Simulation summary

Calculations on RbK4CuAs2 [R-3m] with PBEsol yield a K$_{0}$ of 19 GPa.
With GW (G0W0 from r²SCAN), we obtain for AlGaNb$_{2}$O$_{8}$ [Cm, No. 8] (+1% uniaxial strain along [001]) a calculated band-gap energy of 5.48 eV.
Calculations on NiSeO [P2$_{1}$3, No. 198] with r2SCAN yield a reflectance (589 nm) of 37.88 %, a real refractive index (589 nm) of 2.833, a 589 nm extinction coefficient of 1.884, a real refractive index (193 nm) of 1.373 and a 193 nm extinction coefficient of 1.015.
Calculations on Mn7Sn [Fm-3m] with PET-OMat-S (machine-learned potential) yield a ΔH$_{f}$ of 0.14 eV atom⁻¹.
With r2SCAN, we obtain for Al$_{5}$GaN$_{5}$As [P1, No. 1] (-2.4% biaxial strain in the (001) plane) an electron effective mass m* of 0.28 m0.
With PBEsol, we obtain for KGdTe$_{2}$ [R$\bar{3}$m, No. 166] (+1.5% uniaxial strain along [1-100], other dimensions held) a calculated band-gap energy of 0.69 eV.
Calculations on MnMo$_{7}$ [P4/mmm, No. 123] with PET-OMat-S (machine-learned potential) yield a ΔH$_{f}$ of 0.06 eV atom⁻¹.
Calculations on BaLa$_{2}$PdO$_{5}$ [P4/mbm, No. 127] with Hartree-Fock yield a median photon energy hν for optical transitions of 19.43 eV.